Q: What does r²SCAN+rVV10//rev-vdW-DF2 give for cyclo[CH2CH2CHCHCH](ads) on Ir(111) (remark: the same calculation in rev-vdW-DF2 missed its lab check)?
A: The formation energy (reference species: CH4(g), H2(g)) is 3.92 eV.

Q: What does ωB97M-V//ωB97X-D3(BJ) give for gaseous CH2FCHF (name: 1,2-difluoroethyl radical)?
A: The IP_ad is 8.40 eV.

Task: estimate the optB88-vdW//r²SCAN+rVV10 result for the reaction CoCp2 → Co(C5H5)* + C5H5* (CoCp2 = bis(cyclopentadienyl)cobalt) at a full inhibitor layer of acetylacetone (enol) (bound by Hacac → C5H7O2* + ½ H2; 2.7 per nm²), less one molecule per cell, on clean Cu(111) surface (1.48 nm² cell) (remark: not checked against measurements; an unconfirmed saddle; the inhibitors move aside, over an unknown barrier).
Answer: transition-state energy relative to the separated reactants 0.63 eV, barrier height measured from the adsorbed state 1.87 eV and shift of the transition-state energy by the inhibitor, inhibited less uninhibited surface, each at its best site 0.01 eV

Task: estimate the CCSD(T)//ωB97X-D3(BJ) result for the gas-phase dissociative ionization e⁻ + Hdmpd → (CH3)2CCHCCH2 + CH3⁺ + 2 e⁻ (parent molecule: 2,4-dimethyl-1,3-pentadiene).
Answer: thermodynamic threshold energy at 0 K 13.54 eV

Q: What does r2SCAN give for an O atom (bonded to 2 In, 1 Ga and 1 Zn; 3.76 Å from the defect) at interstitial H (charge +1; as a hydroxyl; nearest metals Zn at 2.3 Å, Zn at 2.3 Å, Zn at 2.6 Å, Zn at 2.6 Å and In at 2.8 Å) in amorphous form of InGaZnO4 (remark: such values missed their lab check; a learned potential made the glass)?
A: The ¹⁷O quadrupole coupling C_Q (eQV_zz/h) is 2.31 MHz and the EFG tensor asymmetry is 0.61.

Task: estimate the r2SCAN result for N migration by the vacancy mechanism in MgO [Fm-3m] (path: the lowest for long-range travel, on O's site, paired with a vacancy of O, charge +1) (remark: a rival form or path lies close; not checked against measurements).
Answer: migration barrier at a hydrostatic volumetric strain of -1.5% 2.638 eV, migration barrier at a hydrostatic volumetric strain of +1.5% 2.532 eV, activation energy for migration in the most favorable orientation, (001) biaxial strain of -2% 2.628 eV, activation energy for migration in the most favorable orientation, (001) biaxial strain of +2% 2.390 eV, minimum hopping barrier among orientations at ε = -1% under uniaxial stress σ ∥ [110] 2.529 eV and minimum hopping barrier among orientations at ε = +1% under uniaxial stress σ ∥ [110] 2.405 eV

Q: What does HISS give for a regular In-O bond near the interface of amorphous HfO2 on amorphous In3GaZn2O8 (2.3 Å into the amorphous In3GaZn2O8 from interface 1, total charge 0, reaction: In-O + H2 → In-H + H-O) (remark: one path at one site in one model; the bonds that change differ from those named; not checked against measurements)?
A: The forward barrier height is 1.13 eV, the reverse reaction barrier is 0.40 eV and the energy change of the reaction (products minus reactants) is 0.73 eV.

Q: What does PBEsol ΔSCF on r²SCAN+rVV10 geometries give for a Si atom (in SiH; bonded to H, and to 4 Mo of the surface) of reacted SiH4 (split into SiH (on Mo) and 3 × H (on Mo)) on clean Mo(110) surface (coverage 0.89 per nm²) (remark: not checked against measurements; other products may be lower)?
A: The work-function-corrected Si 2p3/2 binding energy shift vs. Si with 4 bonded H neighbours in SiH4 vapour (Φ of the adsorbate-free surface added) is -3.25 eV.

Q: What does CCSD(T)//ωB97X-D3(BJ) give for the gas-phase dissociative electron attachment e⁻ + AlMe2(O2CH) → AlMe(O2CH) + CH3⁻ (remark: not checked against measurements)?
A: The thermodynamic threshold energy at 0 K is 3.65 eV.

Q: What does PBEsol give for the band of the rock of CH3 bonded to Si (mixed with the antisymmetric Si-C stretch of CH3 bonded to Si; the 3rd highest in wavenumber of 3 such; 2 modes per cell) at the reacting site after the step N-H* + SiMe3(NMe2) → N-SiMe3* + HNMe2 on α-cristobalite SiO2(101) surface with 4.9 NH2/nm² (1.6 nm² cell) (remark: such values missed their lab check in r2SCAN+rVV10; one of several forms of this termination; the product may have lower forms)?
A: The intensity-weighted mean harmonic frequency is 665 cm⁻¹.

Q: What does ωB97X-D3(BJ) give for gaseous SiF3(NHMe)⁺ (doublet, cation of: trifluoro(methylamino)silane)?
A: The ZPE correction is 1.716 eV.

Q: What does r²SCAN+rVV10 give for Ti-alloyed polar Pca2₁ Hf0.5Zr0.5O2 with Ti on 6.25% of cation sites ((001) film at +1% biaxial strain, one quasi-random Hf15Zr15Ti2O64 cell, uniform polarization reversal with oxygen crossing the cation planes, through Pbcm)?
A: The transition-state volume per cation is 32.75 Å3 and the calculated bandgap energy (at the transition state) is 3.38 eV.

Task: estimate the ωB97M-V//ωB97X-D3(BJ) result for gaseous SnH3(CF3) (name: trihydrido(trifluoromethyl)tin).
Answer: r_rms of the orbital vacated on vertical ionisation 1.8 Å

Task: estimate the PBE0-D3(BJ)//ωB97X-D3(BJ) result for gaseous ZrMe(OMe) (name: methoxo(methyl)zirconium) (remark: not checked against measurements).
Answer: vertical electron detachment energy of the anion 0.57 eV

Q: What does r²SCAN+rVV10 give for HfCl4 adsorbed on a full inhibitor layer of butylphosphonic acid (bound by BuPO3H2 + OH* → PC4H10O3* + H2O; 3.3 per nm²) on amorphous HfO2 surface with an OH density of 6.7 nm⁻² (1.19 nm² cell) (remark: not checked against measurements; it binds more strongly between the inhibitors; one patch of a glass that a learned potential made)?
A: The adsorption energy of the intact molecule, negative when bound is -1.30 eV.

Q: What does optB88-vdW//rev-vdW-DF2 give for SiBr2* → SiBr* + Br* on the Si-terminated NbSi2(10-12) surface (remark: the same calculation in rev-vdW-DF2 missed its lab check)?
A: The forward barrier E_a,fwd, referenced to the adsorbed reactant is 0.07 eV and the transition-state energy relative to the gas-phase reactant is -1.96 eV.

Task: estimate the r2SCAN result for wurtzite-structure Ga0.75Sc0.25N with 16.7% of its cation sites occupied by Al (stress-free, one quasi-random Ga28Sc12Al8N48 cell, single domain) (remark: not checked against measurements).
Answer: elastic constant C11 306 GPa, elastic constant C12 140 GPa, elastic constant C13 119 GPa, elastic constant C33 266 GPa and elastic constant C44 86 GPa

Q: What does r2SCAN give for C [Fd-3m] (in biaxial tension in (111), equal strains in the plane, free along its normal)?
A: The average biaxial true stress at 24% equibiaxial strain is 96.5 GPa and the average biaxial true stress at 26% equibiaxial strain is 94.3 GPa.

Q: What does ωB97X-D3(BJ) give for gaseous IrCl2Br (name: bromodichloroiridium)?
A: The harmonic frequency ω_1 (of 6 modes, lowest first) is 84 cm⁻¹, the harmonic frequency ω_2 (of 6 modes, lowest first) is 100 cm⁻¹, the harmonic frequency ω_3 (of 6 modes, lowest first) is 114 cm⁻¹, the harmonic frequency ω_4 (of 6 modes, lowest first) is 294 cm⁻¹, the harmonic frequency ω_5 (of 6 modes, lowest first) is 412 cm⁻¹ and the harmonic frequency ω_6 (of 6 modes, lowest first) is 424 cm⁻¹.

Q: What does optB88-vdW//rev-vdW-DF2 give for the reaction SiH3OH* → SiH3* + OH* on Si-terminated tetragonal WSi2(112) (remark: not checked against measurements)?
A: The ΔE of reaction with adsorbates at infinite separation is -1.00 eV.

Q: What does PBEsol on r²SCAN geometries give for interstitial Al in amorphous WO3 (charge +3, Fermi level at mid-gap, mean over cells' lowest sites) (remark: not checked against measurements; a learned potential made the glass)?
A: The dissolution energy relative to bulk Al is -7.27 eV and the solution energy relative to an isolated Al atom is -11.08 eV.

Q: What does r2SCAN give for V_O near the a-Al2O3/a-InGaZn4O7 interface (0.7 Å into the amorphous Al2O3 from interface 1, at a site bonded to 2 Al + 1 Zn) (remark: one site in one model; includes a wider rearrangement of the stack; not converged with the cell's size; a lower structure may be missing; the same calculation in HSE06 missed its lab check)?
A: The U_eff (q = +1) is -1.39 eV.

Task: estimate the ωB97M-V/C-PCM//B3LYP-D4 result for hydrolytic cleavage of the gallium–phosphorus bond of the GaP model compound Ga(OH)2(H2O)-PH2 by H3O⁺ in aqueous acid (2 further explicit waters, etchant at 1 mol/L, hydrolysis) (remark: this method missed its lab check; the metal has fewer neighbors than in many solids, so may react far more easily than its film; the metal may hold too few waters; ωB97M-V's barriers on metals are below measured ones).
Answer: largest free energy barrier at 25 °C measured from the reactants or any preceding minimum 72.1 kJ/mol and log10(k_Eyring/s⁻¹) per bond at 25 °C with 1 mol/L etchant 0.2

Q: What does HSE06 ΔSCF on r²SCAN+rVV10 geometries give for a Cl atom (in CH3AlCl; bonded to Al; accepting 3 H bonds from N) of the adsorbed product of the step N-H* + AlMe2Cl → N-AlMeCl* + CH4 on β-Si3N4(0001) with 6.0 NH2 and 6.0 NH per nm² (coverage 0.67 per nm²) (remark: its lab check passed, but had no case like this; the product may have lower forms)?
A: The E_B(Cl 2p3/2) (adsorbate-free surface E_vac = 0, calibrated to one experimental line) is 202.60 eV.

Task: estimate the r²SCAN on r²SCAN+rVV10 geometries result for intact adsorbed SiMe3(OH) on OH-terminated amorphous Al2O3 (7.2 OH nm⁻²) (coverage 0.90 per nm²) (remark: one small patch, and a learned potential made the glass; the surface is metastable, as it has a lower form).
Answer: vacuum level (VL) shift due to the adsorbate, referenced to the adsorbate-free surface -0.82 eV

Q: What does ωB97M-V//ωB97X-D3(BJ) give for the gas-phase dissociation Hnacnac⁺ → CH3NC(CH3)CHC(CH3)NH + CH3⁺ (parent molecule: N,N'-dimethyl-2,4-pentanediimine (enamine)) (remark: not checked against measurements)?
A: The E_diss at 0 K is 6.01 eV.

Task: estimate the LC-ωPBE-D3(BJ)/SMD//B3LYP-D4 result for the reaction of HF with Si(OH)(OSiH3)3 in water to give SiF(OSiH3)3 and H2O (undissociated molecules at 1 mol/L in pure water, no explicit solvent) (remark: checked against only a few measurements; the continuum hydrates HF too weakly).
Answer: free-energy change ΔG from reactants to products at 25 °C -30.3 kJ/mol

Task: estimate the optB88-vdW//rev-vdW-DF2 result for Ru(cyclo[CH2CHCHCHCHCH])(C6H6) adsorbed on Ru/Si-terminated CsCl-type RuSi(110) (remark: the same calculation in rev-vdW-DF2 missed its lab check).
Answer: ΔE_f (vs. Ru(s), CH4(g), H2(g)) 12.55 eV

Q: What does PBEsol give for an atom of arsenic in place of silicon at the coincidence boundary between the Si-terminated (111) face of CoSi2 and (0001)-oriented β-Si3N4 (one solute atom per 0.49 nm², matched at 4:1 surface cells, rotated by 0°, Si3N4 strained by -1.2% and -1.2%) (remark: not checked against measurements; an idealized interface, with no sites tried inside the Si3N4)?
A: The ΔE_seg for the lowest-energy segregation site, bulk CoSi2 substitutional reference (negative = attractive) is -0.13 eV.

Q: What does r2SCAN give for Y_{Si} in zircon-type hafnium orthosilicate (remark: this charge state isn't settled)?
A: The μ_Y in the PAW sphere at defect charge state q = +2 is -0.01 Bohr magnetons.

Q: What does PBEsol ΔSCF on r²SCAN+rVV10 geometries give for an O atom (in CHOS; bonded to C) of reacted COS (turned into CHOS (with H from the slab, on Ru)) on 1 ML H(fcc)/Ru(0001) (coverage 0.99 per nm²) (remark: not checked against measurements; other products may be lower; a charge-transfer final state, so the main line may lie higher)?
A: The O 1s binding energy shift relative to O bonded to C in gas-phase COS (work function of the adsorbate-free surface added) is -4.05 eV.

Task: estimate the scalar-relativistic r²SCAN result for a free pair of neutral chlorine and zinc atoms (lowest electronic state found, relative to the separate atoms) (remark: not checked against measurements).
Answer: energy relative to the separated atoms at R = 0.2 Å 9613.5 eV, energy relative to the separated atoms at R = 0.25 Å 5979.2 eV, energy relative to the separated atoms at R = 0.3 Å 3855.8 eV, energy relative to the separated atoms at R = 0.35 Å 2591.3 eV, energy relative to the separated atoms at R = 0.4 Å 1817.8 eV and energy relative to the separated atoms at R = 0.45 Å 1325.4 eV